Crystal  Space group  Case  Method  Remark  Result  observed
VBr3  -  sheet  DFT (PBEsol)  -  largest spin moment on one atom 1.790 μB  -
monoclinic I2Mn  C2/m  -  DFT-LDA  -  largest spin moment on one atom 4.707 μB  I2Mn (hexagonal, P-3m1): ordered moment 4.6 μB (for Mn, neutron diffraction)
rhombohedral NiO3Zr  R-3  -  DFT (PBEsol)  -  largest spin moment on one atom 1.542 μB  -
tetragonal CdCuO2  I-42d  -  hybrid DFT (HSE06)  -  largest spin moment on one atom 0.629 μB  -
OsTlCl6  R-3m  -  HLE17  -  largest spin moment on one atom 2.010 μB  -
monoclinic C14H24CoN2O15As4  C2/c  -  rVV10  -  largest spin moment on one atom 2.544 μB  -
rhombohedral BaNiO8S2  R-3  -  PBE0  -  largest spin moment on one atom 1.782 μB; median energy of the optical transitions 16.56 eV  -
USiS  P4/nmm  +1.6% biaxial strain in the (001) plane  HISS  -  largest spin moment on one atom 1.855 μB  -
monoclinic Cl6GeMn2  C2/m  parallel spins  optB86b-vdW+U  -  largest spin moment on one atom 4.646 μB  -
MnGe3SSe3  Cm  -  TPSSh  not the ground state  largest spin moment on one atom 4.370 μB  -
tetragonal O2SeTb2  I4/mmm  -  DFT-LDA  -  largest spin moment on one atom 5.864 μB  O2SeTb2 (P-3m1): ordered moment 6.5 μB (for Tb, 1.5 K)
trigonal K2MnO8PbV2  P-3m1  -  hybrid DFT (HSE06)  -  largest spin moment on one atom 4.571 μB  -
monoclinic CaFeN2Sr  C2/m  -  MS2  -  largest spin moment on one atom 2.662 μB  -
cubic O12ReU3  Im-3m  biaxially strained by +2.25% in the (110) plane  hybrid DFT (HSE06)  -  largest spin moment on one atom 0.344 μB  -
trigonal S8TiVZr2  P-3m1  under 2 GPa  r2SCAN+D3(BJ)  -  largest spin moment on one atom 1.302 μB  -
orthorhombic O8U3  Cmmm  relaxed from C222  optB86b-vdW+U  -  largest spin moment on one atom 1.061 μB  -